DFT results

LDA gives PbSnCS (P3m1, trigonal) a formation energy from the elements of 0.48 eV/atom. PET-MAD-S 1.6 (machine-learned potential) predicts that In5P2As3 (Imm2, orthorhombic) has a formation energy from the elements of -0.37 eV/atom.